Compound	Space group	Functional	Bulk modulus [GPa]
YbRbSSe	R3m	MACE-MPA-0 (machine-learned potential)	24